underdense amorphous InGaZnO4 of density 5.53 g/cm³, O atom (bonded to 1 Ga and 2 Zn; to 1 Ga and 3 Zn without the defect; 3.55 Å from the defect) at interstitial H (charge +1; as a hydroxyl; nearest metals In at 2.5 Å, Zn at 2.6 Å, Zn at 2.8 Å, Ga at 2.9 Å and Zn at 3.2 Å) | DFT (r2SCAN) (remark: such values missed their lab check; a learned potential made the glass; the sign means little, as η is near 1) | ¹⁷O C_Q 3.10 MHz | asymmetry parameter of the nuclear quadrupole interaction 0.94